VSiSb in P4/nmm | mBEEF | ΔH_f: -0.31 eV/atom
MgSnBr6 in R-3, +3% biaxial strain in the (0001) plane, other dimensions held | EV93 | mean clamped-ion dielectric constant: 4.285 | long-wavelength refractive index n_∞ averaged over polarisation directions: 2.070